When Zr3SiGe2 (C2/c) is calculated with DFT (LDA) (remark: doubtful: it includes the strain energy of another functional's geometry), the alloy formation enthalpy from the Cmcm parent compounds ZrSi and ZrGe is 7.351 meV/atom.
When the neutral point defect V_Se in HgCd2SeTe2 (C2) (24-atom supercell, elemental reference states) is calculated with TM (remark: doubtful: it includes the strain energy of another functional's geometry), the ΔE_f is 2.26 eV.
When PtPdSi2 (P21/m) is calculated with DFT-PBEsol, the mean density of states in a window of roughly ±0.4 eV centred on E_F is 0.266 states/eV per atom.
When Sb substituting for S in chalcopyrite CuGaS2 (I-42d) (1 in 16) is calculated with DFT (LDA) (remark: doubtful: it includes the strain energy of another functional's geometry), the energy of substitution is 2.46 eV.
We ran SevenNet-l3i5 (machine-learned potential) on Mg2TeSO8 (P-4m2) and found that its alloy formation enthalpy from the F-43m parent compounds MgSO4 and MgTeO4 is 9.714 meV/atom.
We ran rev-vdW-DF2 on discandium carbide (P-3m1) and found that its mean density of states in a window of roughly ±0.4 eV centred on E_F is 0.849 states/eV per atom.
When the (001) surface plane of β-osmium tetraphosphide (P-1) (18.7 Å thick) is calculated with optB88-vdW, the conduction band minimum below the vacuum level is 4.81 eV.
We ran hybrid DFT (HSE06) on Se substituting for Cl (next to 6 Cs) in Cs3Ag2Cl3Br2 (Fmmm) (1 in 9) (remark: doubtful: the cell isn't fully relaxed) and found that its calculated largest gap near E_F is 1.359 eV, its calculated energy gap between occupied and unoccupied states is 1.146 eV, its total spin moment per cell is 1 μ_B and its maximum spin magnetic moment on a single atom is 0.881 μ_B.
We ran DFT (r2SCAN) on the (010) surface of AgGa2Al3 (C2/m) (13.0 Å film) and found that its specific surface energy is 0.75 J/m2.
When the (001) surface of NbWMo2C2 (P21) (18.2 Å film) is calculated with hybrid DFT (HSE06), the E_vac − E_F is 3.84 eV.
We ran DFT (r2SCAN) on the (100) surface plane of IrHf2Si2 (Immm) (7.5 Å thick) and found that its ⟨d_NN⟩ is 2.537 Å, its slab thickness between the outermost nuclei is 5.928 Å and its minimum distance between any two atoms is 2.341 Å.
We ran DFT (r2SCAN) on the point defect Ta_Hf in HfBaN2 (P4/nmm) (1/8 substitution) (remark: doubtful) and found that its total spin moment per cell is 0.407 μ_B and its maximum spin magnetic moment on a single atom is 0.051 μ_B.
We ran DFT-PBEsol on the (010) surface plane of UNa2S3 (C2/m) (11.9 Å thick) and found that its magnetic moment is 0.33 μB per atom.
When the point defect In_Hg in ordered Cd0.75Hg0.25S0.75Se0.25 (Cm) (1/4 substitution) is calculated with DFT (LDA) (remark: doubtful: it includes the strain energy of another functional's geometry), the energy of substitution is -0.15 eV.
We ran DFT-PBEsol on the (110) surface plane of Ir2HfSc (P4/mmm) (4.4 Å thick) (remark: doubtful) and found that its mean density of states in a window of roughly ±0.2 eV centred on E_F is 0.590 states/eV per atom.
When the point defect Ni_Al in Al2Pt4ScY (P-6m2) (1/8 substitution) is calculated with r2SCAN+rVV10, the mean density of states in a window of roughly ±0.4 eV centred on E_F is 0.488 states/eV per atom.
When the (110) surface plane of GaSrBa2 (P4/mmm) (5.8 Å thick) is calculated with DFT (r2SCAN), the specific surface energy is 0.40 J/m2.
We ran DFT (r2SCAN) on ZnCu2SiS3Te (Cm) and found that its atomic volume is 19.8 Å^3/atom.
When Pd5Ir2Zn (Imma) is calculated with DFT (r2SCAN), the mean separation ⟨d⟩ between zinc and its 12 closest neighbors is 2.743 Å.
We ran HSEsol on the neutral point defect Cu_i in ZrCl2I2 (P2/c) (supercell of 30 atoms) (remark: doubtful: the run may have ended in a false, metastable or unconverged electronic or spin state) and found that its calculated largest gap near E_F is 1.168 eV and its maximum spin magnetic moment on a single atom is 0.640 μ_B.
When Cr substituting for W in hexagonal WSi2 (P6222) (1 in 9) is calculated with HISS+SOC, the calculated largest gap near E_F is 0.509 eV and the calculated energy gap between occupied and unoccupied states is 0.509 eV. When WSi2 (hexagonal, P6222) is measured, the band gap is 0.4 eV (film, thermal gap from intrinsic region above 800 K, metastable phase, sheet resistivity vs temperature).
We ran DFT (r2SCAN) on AlPtZr (P-62m) and found that its ρ is 9.789 g cm⁻³ and its mean separation ⟨d⟩ between zirconium and its 11 closest neighbors is 2.998 Å.
We ran DFT-PBEsol on a (010) film of MgCdHgS3 (about 8 Å thick ({100} on the underlying tetragonal axes)) and found that its unit cell dimension a is 4.109 Å, its unit-cell edge length b is 17.15 Å, its ⟨d_NN⟩ is 2.443 Å and its out-of-plane distance between the outermost atoms is 6.552 Å.
We ran DFT (r2SCAN) on Sn3Ag2Au3 (P63/mcm) and found that its softest optical mode frequency at q = 0 (negative if unstable) is 19.04 cm⁻¹.
We ran DFT-PBEsol on La2AgIn3 (P3m1) and found that its ΔH_f is -0.53 eV per atom.
When the neutral point defect V_Hf (site 1 of 2) in ordered Hf0.75Zr0.25Co (R-3m) (32-atom supercell, elemental reference states) is calculated with TM (remark: doubtful: it includes the strain energy of another functional's geometry), the ΔE_f is 3.59 eV.
When RhTeBr (R3m) is calculated with hybrid DFT (HSE06), the calculated energy gap is 1.52 eV.
When the (010) surface plane of calcium thiosilicate (Fddd) (11.9 Å thick) is calculated with N12, the conduction band minimum below the vacuum level is 3.03 eV.
When the (11-20) surface plane of CoRu2Mo (P-6m2) (8.1 Å thick) is calculated with r2SCAN+rVV10, the specific surface energy is 2.91 J/m2.
We ran DFT (r2SCAN) on the neutral point defect V_Hf in NbZr3HfN5 (I4mm) (50-atom supercell, elemental reference states) (remark: doubtful: the cells may differ in a second way, such as a distortion that only some of them made, so their differences needn't come from the stated change) and found that its ΔE_f is 1.93 eV.
When the (110) surface plane of AuMoZr2 (P4/mmm) (9.6 Å thick) is calculated with HSE03+SOC (remark: doubtful: it includes the strain energy of another functional's geometry), the specific surface energy is 1.89 J/m2.
We ran BEEF-vdW on the (100) surface plane of ordered Sr0.5Ca0.5TiO3 (I-42m) (5.4 Å thick) (remark: doubtful: it includes the strain energy of another functional's geometry) and found that its specific surface energy is 0.84 J/m2.